DFT results

- KNa₂As in Immm: PET-OMat-S (machine-learned potential) cell volume per atom 25.8 Å^3/atom